Simulation summary

Q: What does HSE06 on r2SCAN geometries give for a Ga atom (bonded to 4 O; 3.89 Å from the defect) at interstitial H (charge -1; as H on metal; nearest metals Ga at 1.6 Å, Zn at 2.1 Å, Ga at 2.3 Å, Ga at 2.9 Å and Ga at 3.1 Å) in amorphous Ga-Zn mixed oxide with a molar Ga-to-Zn ratio of 2:1 (remark: such values missed their lab check; a learned potential made the glass; usually not the lowest form at this charge; includes a lasting rearrangement of the glass)?
A: The quadrupole interaction constant C_Q of the ⁷¹Ga nucleus is 9.7 MHz.